Calculated properties

Q: What does r²SCAN+rVV10 give for AgMgSnSe$_4$ (No. 74)?
A: The shear modulus is 15.7 GPa, the Young's modulus is 42.3 GPa, the Poisson ratio is 0.35, the density is 5.65 g/cm³, the hydrostatic bulk modulus is 38.1 GPa and the universal anisotropy index is 1.6.

Task: estimate the r²SCAN+rVV10 result for C$_8$H$_{24}$F$_6$N$_2$Tc (No. 148).
Answer: energy of formation -0.6 eV per atom

Task: estimate the DFT-r2SCAN result for CaFeNiAs2 (I-4m2).
Answer: energy of formation -0.6 eV per atom

Task: estimate the DFT-r2SCAN result for Nb$_2$Ni$_3$Ge (No. 194).
Answer: unscreened plasma energy of free electrons 3.14 eV, least unscreened plasma energy over polarisations 2.79 eV, lowest plasmon 19.55 eV, plasmonic quality −ε1/ε2 at 633 nm 0.04, sunlight absorbed by an opaque piece 39 % and daylight through a 10 nm film 19 %

Q: What does DFT-r2SCAN give for Ti$_3$B$_4$ (No. 71)?
A: The interband ε2 (3 eV) is 16 and the interband ε2 (5 eV) is 8.4.

Task: estimate the DFT-r2SCAN result for ThPd$_6$Hg (No. 123).
Answer: states at Fermi level with spin-orbit coupling 0.41 per eV per atom

Q: What does r²SCAN shifted to the HSE06 gap give for CaIrF$_6$ (No. 225)?
A: The direct absorption at 589 nm is 0.15 per μm and the efficiency of an ideal solar cell 0.5 μm thick by direct absorption is 2.4 %.

Task: estimate the DFT-r2SCAN result for Ca$_3$Pt$_4$Ge$_4$ (No. 71).
Answer: width of hyperbolic range 0.51 eV and mean interband ε2 from 800 to 2500 nm 36

Q: What does DFT-r2SCAN give for ScTiNi$_2$Sn$_2$ (No. 160)?
A: The states at the Fermi level per eV per atom of its element (Sc 3d) is 0.79, the states at the Fermi level per eV per atom of its element (Ti 3d) is 0.93, the states at the Fermi level per eV per atom of its element (Ni 3d) is 0.31, the states at the Fermi level per eV per atom of its element (Sn 5s) is 0.009 and the states at the Fermi level per eV per atom of its element (Sn 5p) is 0.37.

Q: What does DFT-r2SCAN give for Mn3CrSe6 (R3)?
A: The magnetisation is 0.84 T and the spin polarisation at Fermi level is 100 %.

Task: estimate the DFT-r2SCAN result for Hf$_2$PbC MAX phase.
Answer: permittivity at 633 nm (ε1) 3.4 and permittivity at 633 nm (ε2) 15

Q: What does DFT-HSE06 give for Na3LiBe2H8 (P-3m1)?
A: The theoretical band gap is 5.8 eV.